Si: the Si(001) surface with 2 F and 1 Si added, structure edd84a | PBEsol | energy from the start 0.17 eV
InP: the InP(110) surface with 2 O and 4 H added, and 1 P removed, structure 96c25d | PBEsol | energy from the start 0.11 eV
Al2O3: the α-Al2O3(0001) surface with 1 O and 3 H added, structure 43e8f7 | r2SCAN | energy from the start -2.86 eV
HfO2: monoclinic HfO2 with 1 C and 2 F added, structure ebe9c8 | PBEsol | energy from the start -3.10 eV